Simulation summary

Q: What does r2SCAN+rVV10 give for Sc2TeSe2 (Immm) (temperature: 600 K)?
A: The frequency at which the normalised accumulated lattice thermal conductivity reaches 50% is 56 cm^-1 and the frequency at which the normalised accumulated lattice thermal conductivity reaches 90% is 153 cm^-1.

Q: What does DFT (r2SCAN) give for sodium tetrafluoroberyllate (P2_1/c) (temperature: 300 K)?
A: The frequency at which the normalised accumulated lattice thermal conductivity reaches 50% is 47 cm^-1 and the frequency at which the normalised accumulated lattice thermal conductivity reaches 90% is 166 cm^-1.

Q: What does DFT (r2SCAN) give for tetragonal Nb5Ge3 (temperature: 600 K)?
A: The frequency at which the normalised accumulated lattice thermal conductivity reaches 50% is 91 cm^-1 and the frequency at which the normalised accumulated lattice thermal conductivity reaches 90% is 199 cm^-1.

Task: estimate the r2SCAN+U result for MgV2O5 (Cmcm) (at 600 K).
Answer: frequency at which the normalised accumulated lattice thermal conductivity reaches 50% 69 cm^-1 and frequency at which the normalised accumulated lattice thermal conductivity reaches 90% 529 cm^-1

Q: What does DFT (r2SCAN) give for scottyite (BaCu2Si2O7) (temperature: 600 K)?
A: The frequency at which the normalised accumulated lattice thermal conductivity reaches 50% is 56 cm^-1 and the frequency at which the normalised accumulated lattice thermal conductivity reaches 90% is 287 cm^-1.

Q: What does DFT (r2SCAN) give for beta-magnesium sulfate (temperature: 600 K)?
A: The frequency at which the normalised accumulated lattice thermal conductivity reaches 50% is 67 cm^-1 and the frequency at which the normalised accumulated lattice thermal conductivity reaches 90% is 210 cm^-1.

Task: estimate the DFT (r2SCAN) result for aluminum phosphite (P6_3/m) (temperature: 600 K).
Answer: frequency at which the normalised accumulated lattice thermal conductivity reaches 50% 68 cm^-1 and frequency at which the normalised accumulated lattice thermal conductivity reaches 90% 208 cm^-1

Task: estimate the DFT (r2SCAN) result for NaGeO(AsO4) (C2/c) (at 300 K).
Answer: frequency at which the normalised accumulated lattice thermal conductivity reaches 50% 74 cm^-1 and frequency at which the normalised accumulated lattice thermal conductivity reaches 90% 234 cm^-1